DFT results

NiIr₃Zn₄ in No. 229
functional: r²SCAN
ΔEf: -0.21 eV atom⁻¹

Mg11Hf11TiAgB48 in P6/mmm
functional: GGA-PBEsol
ΔEf: -0.54 eV atom⁻¹

NaSn₂Sb₂ in No. 12
functional: r2SCAN+rVV10
ΔEf: -0.20 eV atom⁻¹

Fe₂Co₃Al in No. 164
functional: r²SCAN
ΔEf: -0.34 eV atom⁻¹